First-principles data

At the r2SCAN level, tetragonal Ca2SiO4 [P4/mmm, no. 123] shows an electronic permittivity by r2SCAN of 3.52.

At the r2SCAN level, monoclinic NbO2F [Cc, no. 9] shows an electronic permittivity by r2SCAN of 4.26.

According to r2SCAN, rhombohedral NaInSe2 [R-3m, no. 166] has an electronic permittivity by r2SCAN of 6.48.

At the r2SCAN level, hexagonal Zn2Ti3O8 [P6_3mc, no. 186] shows an electronic permittivity by r2SCAN of 5.25.

At the r2SCAN level, monoclinic Na15CaIn4O9F11 [Pm, no. 6] shows an electronic permittivity by r2SCAN of 2.60.

According to r2SCAN, monoclinic Rb3Y2(AsO4)3 [C2, no. 5] has an electronic permittivity by r2SCAN of 2.98.